Simulation summary

amorphous In-Ga-Zn oxide (In:Ga:Zn = 1:3:2), Ga atom (bonded to 4 O; 3.71 Å from the defect) at interstitial H (charge +1; as a hydroxyl; nearest metals Ga at 2.4 Å, Zn at 2.6 Å, In at 3.0 Å, Ga at 3.1 Å and Zn at 3.3 Å)
functional: HSE06 on r2SCAN geometries
remark: such values missed their lab check; a learned potential made the glass
NQCC C_Q for Ga-71: -16.0 MHz

β-Si3N4(0001) with 6.0 NH2 and 6.0 NH per nm², band of the symmetric N-H stretch of NH2 bonded to Hf (2 modes per cell) at the reacting site after the step N-Hf(NH2)(NMe2)2* + NH3 → N-Hf(NH2)2(NMe2)* + HNMe2 (earlier: Hf(NMe2)4 binds at N-H and loses NMe2 as HNMe2, then NH3 replaces the grafted group's NMe2 with NH2, releasing HNMe2), 1.5 nm² cell
functional: r2SCAN+rVV10
remark: such values missed their lab check in r2SCAN+rVV10; the product may have lower forms
intensity-weighted centroid of the harmonic frequencies: 3504 cm-1
Morse-corrected vibrational frequency: 3346 cm-1
harmonic frequency of the deuterated isotopologue (D replacing H): 2534 cm-1

MoP (P-6m2), WC-type structure, in tension along [0001], other stresses relaxed
functional: GGA-PBEsol
remark: past the first instability in r2SCAN
σ_true (tension, ε = 32.5%): 49.7 GPa
σ_true (tension, ε = 35%): 51.1 GPa
σ_true (tension, ε = 37.5%): 51.7 GPa
σ_true (tension, ε = 40%): 50.8 GPa
σ_true (tension, ε = 42.5%): 47.7 GPa

a bilayer of GaSe-type Ga2SSe (S-Ga-Ga-Se from the bottom) on GaSe-type Ga2SSe (Se-Ga-Ga-S from the bottom) sliding from AbbA BccB to AbbA CaaC stacking, sites lettered from the bottom, anions in capitals
functional: r2SCAN+rVV10
remark: not checked against measurements
EDW (shear wall, FK model): 0.740 eV/nm
line energy of a tensile domain wall in the Frenkel-Kontorova model: 1.206 eV/nm
width of a tensile stacking boundary according to the Frenkel-Kontorova model: 6.87 nm

interstitial B at the coincidence interface of Si-terminated CoSi2(111) with Si-terminated 3C-SiC(111), one solute atom per 1.10 nm², matched at 9:13 surface cells, rotated by 13.9°, SiC strained by 1.5% and 1.5%
functional: GGA-PBEsol
remark: the same calculation in r2SCAN missed its lab check; an idealized interface, with no sites tried inside the SiC; it's nearly two separate defects in one place; on the faces it's nearly two separate defects
Rice-Wang ΔW_sep per solute, solute retained on the cleaved CoSi2 surface (< 0 embrittling): 0.23 eV

cubic yttrium oxide, H interstitial, μ_tot(q = +1) = 0 μB, μ_tot(q = 0) = 1 μB
functional: DD-r2SCAN
remark: one charge is never the lowest (negative U); from an extrapolated curve; such values missed their lab check
relaxation energy in charge state 0, from the equilibrium geometry of charge state +1: 1.28 eV
Huang–Rhys factor S for relaxation in charge state 0 from the geometry of charge state +1: 33

SiH3SiH2* on Si-terminated tetragonal WSi2(112) with Cl* preadsorbed at 8.0 nm⁻², periodic surface cell of 1.24 square nanometres
functional: rev-vdW-DF2
remark: the surface itself rearranges; the layer rearranges into a higher form than its reference, and a lower one may exist; the layer has a lower arrangement that the search missed; may include a further rebuilding of the surface
net QTAIM charge on the adsorbate: 0.34 e
adsorption-induced work function change: -0.46 eV
harmonic ν_max of the adsorbate: 2174 cm-1

cubic ceria, Cr interstitial
functional: HSE
remark: this charge state isn't settled
shortest Cr–O bond length, q = +6: 1.64 Å